Computed values

Within HSE06 on r²SCAN geometries, an O atom (bonded to 1 In, 2 Ga and 1 Zn at 1.88 to 2.34 Å) in a-InGaZnO₄ obtained at a quenching rate of 270 K ps⁻¹ (pristine, quenched model 5) (remark: such values missed their lab check; a learned potential made the glass) is found to have an electric quadrupole coupling constant C_Q of the O-17 nucleus of -3.16 MHz.